RaMgGeTe4 (space group I-4)
functional: HSE06+D3
volume: 35.4 Å³/atom

CrHO$_{2}$Sr (space group P4/mmm)
functional: r²SCAN+U+rVV10
volume: 10.9 Å³/atom